Pca2_1 ZrO₂ (100) slab in vacuum (6 cation layers), polar axis [001], H₂O-covered surfaces (2 H₂O/26 Å² each)
functional: LDA on r2SCAN+rVV10 geometries
remark: the same calculation in r2SCAN+rVV10 missed its lab check; the bare film is only metastable
mean H₂O uptake energy per molecule, relative to the adsorbate-free film (negative if downhill): -1.780 eV